compound	symmetry	functional	remark	top optical phonon [cm-1]
PbFCl-type CaFCl	-	PBEsol	without LO-TO splitting	339
ZrFe2In	#123	MACE-MPA-0 (machine-learned potential)	without LO-TO splitting	217
LaTlTe2	R-3m	PBEsol	without LO-TO splitting	138
CaLiGa3	#119	PBEsol	without LO-TO splitting	378